Computed values

Ti2TaMo (Immm) by r²SCAN -> EFG V<sub>zz</sub> (Ti) -2.69 ×10²¹ V/m², EFG asymmetry (Ti) 0.77, absolute value of the nuclear quadrupole coupling constant of titanium 16.1 MHz, highest nuclear quadrupole resonance frequency of titanium 3.23 MHz, EFG V<sub>zz</sub> (Ta) -12.0 ×10²¹ V/m², EFG asymmetry (Ta) 0.01
NaClO2·3H2O (P-1) by r²SCAN+rVV10 -> EFG V<sub>zz</sub> (Na) 0.46 ×10²¹ V/m², EFG asymmetry (Na) 0.90, absolute value of the nuclear quadrupole coupling constant of sodium 1.16 MHz, highest nuclear quadrupole resonance frequency of sodium 0.654 MHz, EFG V<sub>zz</sub> (Cl) -52.8 ×10²¹ V/m², EFG asymmetry (Cl) 0.47
NiP<sub>2</sub>TeO<sub>8</sub> (No. 11) by r²SCAN+U -> EFG V<sub>zz</sub> (Ni) -10.7 ×10²¹ V/m², EFG asymmetry (Ni) 0.03, absolute value of the nuclear quadrupole coupling constant of nickel 42.0 MHz, highest nuclear quadrupole resonance frequency of nickel 21.0 MHz, EFG V<sub>zz</sub> (Te) -39.3 ×10²¹ V/m², EFG asymmetry (Te) 0.22
LaAg<sub>4</sub>Al<sub>8</sub> (No. 139) by r²SCAN -> EFG V<sub>zz</sub> (La) 1.72 ×10²¹ V/m², EFG asymmetry (La) 0.00, absolute value of the nuclear quadrupole coupling constant of lanthanum 8.57 MHz, highest nuclear quadrupole resonance frequency of lanthanum 1.84 MHz, EFG V<sub>zz</sub> (Ag) 2.06 ×10²¹ V/m², EFG asymmetry (Ag) 0.96
AgV(SO4)2 (R-3) by r²SCAN+U -> EFG V<sub>zz</sub> (Ag) 4.14 ×10²¹ V/m², EFG asymmetry (Ag) 0.00, EFG V<sub>zz</sub> (V) 7.33 ×10²¹ V/m², EFG asymmetry (V) 0.00, absolute value of the nuclear quadrupole coupling constant of vanadium 9.21 MHz, highest nuclear quadrupole resonance frequency of vanadium 1.97 MHz
CdGaAsS (No. 160) by r²SCAN -> EFG V<sub>zz</sub> (As) -4.66 ×10²¹ V/m², EFG asymmetry (As) 0.00, absolute value of the nuclear quadrupole coupling constant of arsenic 35.0 MHz, highest nuclear quadrupole resonance frequency of arsenic 17.5 MHz, EFG V<sub>zz</sub> (S) 4.64 ×10²¹ V/m², EFG asymmetry (S) 0.00
K<sub>3</sub>PtO<sub>2</sub> (No. 58) by r²SCAN -> EFG V<sub>zz</sub> (O) -8.60 ×10²¹ V/m², EFG asymmetry (O) 0.03, absolute value of the nuclear quadrupole coupling constant of oxygen 5.32 MHz, highest nuclear quadrupole resonance frequency of oxygen 1.60 MHz
Sr2CrWO6 (I4/mmm) by r²SCAN+U -> EFG V<sub>zz</sub> (Sr) -1.73 ×10²¹ V/m², EFG asymmetry (Sr) 0.00, absolute value of the nuclear quadrupole coupling constant of strontium 12.8 MHz, highest nuclear quadrupole resonance frequency of strontium 2.13 MHz, EFG V<sub>zz</sub> (Cr) 1.15 ×10²¹ V/m², EFG asymmetry (Cr) 0.00
YMgPd4In2 (R-3m) by r²SCAN -> EFG V<sub>zz</sub> (In) 2.95 ×10²¹ V/m², EFG asymmetry (In) 0.00, absolute value of the nuclear quadrupole coupling constant of indium 55.0 MHz, highest nuclear quadrupole resonance frequency of indium 9.17 MHz
CuVF<sub>6</sub> (No. 139) by r²SCAN -> EFG V<sub>zz</sub> (Cu) -22.9 ×10²¹ V/m², EFG asymmetry (Cu) 0.00, absolute value of the nuclear quadrupole coupling constant of copper 122 MHz, highest nuclear quadrupole resonance frequency of copper 61.0 MHz, EFG V<sub>zz</sub> (V) 4.25 ×10²¹ V/m², EFG asymmetry (V) 0.00
BaAu2P4 (Fddd) by r²SCAN -> EFG V<sub>zz</sub> (Ba) -5.66 ×10²¹ V/m², EFG asymmetry (Ba) 0.01, absolute value of the nuclear quadrupole coupling constant of barium 32.3 MHz, highest nuclear quadrupole resonance frequency of barium 16.1 MHz, EFG V<sub>zz</sub> (P) -7.65 ×10²¹ V/m², EFG asymmetry (P) 0.66
Ti<sub>4</sub>Mo<sub>3</sub>Ni (No. 47) by r²SCAN -> EFG V<sub>zz</sub> (Ni) 2.93 ×10²¹ V/m², EFG asymmetry (Ni) 0.86, absolute value of the nuclear quadrupole coupling constant of nickel 11.5 MHz, highest nuclear quadrupole resonance frequency of nickel 6.40 MHz